LuYTa₂O₈ (space group P2, #3), lattice parameters set to LaYTa₂O₈ values by DFT-r2SCAN (remark: without LO-TO splitting) -> ω_max(Γ) 781 cm-1